| Compound | Symmetry | Case | Theory | Remark | Result |
|---|---|---|---|---|---|
| ordered Hg0.5Zn0.5O | R-3m, no. 166 | -0.8% (10-10) biaxial strain | HSE06 hybrid DFT | doubtful: a label or description may not fit the structure that was computed | out-of-plane strain normal to (10-10) 0.754 % |
| molybdenum(IV) telluride (MoTe2) | - | nanosheet, in-plane εxx = εyy = +1.6% | DFT (PBEsol) | - | mean density of states in a window of roughly ±0.2 eV centred on EF 0.254 states/eV per atom; E_strain 6.814 meV atom⁻¹; average in-plane stress σ2D (+ tensile, − compressive) 1.897 N/m |
| AlGeTe3 | P-31m, no. 162 | - | rMS-RPBEl | - | hole effective mass (harmonic mean over directions) 0.311 m0 |
| Ba3Au2Zn2P4 | P-3m1, no. 164 | at 4 GPa | DFT-LDA | - | mean density of states in a window of roughly ±0.4 eV centred on EF 0.161 states/eV per atom |